compound, symmetry, system, functional, remark, result
pyrazine (C4H4N2), -, -, r2SCAN+rVV10, -, atomic volume 9.5 Å³/atom
Ni4TiGeO8, R3m, (01-12) surface, DFT (r2SCAN), may be polar, surface energy σ 1.12 J/m2
Ti2Ni3Zn, P-3m1, "(10-13) surface, no spin", DFT (PBEsol), -, surface energy σ 2.07 J/m2
K3AlSb2, Ibam, -, DFT (r2SCAN), -, magnetic moment per atom 0.00 μB per atom
ThCr2Si2-type BaCo2As2, I4/mmm, -, DFT (r2SCAN), -, maximum on-site magnetic moment 1.12 μ_B; saturation magnetic polarisation Js 0.00 T; magnitude of the spin polarisation of the Fermi-level density of states 0.00 %; energy change from FM to the most stable non-FM ordering -8 meV per magnetic atom
Sr2CdAs2, Cmc21, -, DFT (PBEsol), -, incompressibility 43 GPa
Cs2V5O13, I4mm, -, "PBEsol+DMFT at 600 K, paramagnetic", -, largest DMFT instantaneous on-site magnetic moment (z component) 1.62 μ_B; maximum persistent local magnetic moment along one axis in the paramagnetic state (DMFT) 0.89 μ_B; paramagnetic bandgap Eg calculated with DMFT 0.68 eV
Ba3SbBO3, P63/mmc, -, diffusion Monte Carlo on cohesion (with LDA's fixed nodes), -, cohesive energy E_coh from diffusion quantum Monte Carlo 5.32 eV/atom
NiAgBi2, P-3m1, -, r2SCAN+rVV10, -, incompressibility 82 GPa
Ag2MgSiTe4, I-42m, -, r2SCAN+rVV10, -, atomic volume 30.8 Å³/atom
Mn5Ga2Al, I4/mmm, -, DFT (r2SCAN), -, incompressibility 72 GPa
VSb4O12, P1, -, r2SCAN+U, -, incompressibility 123 GPa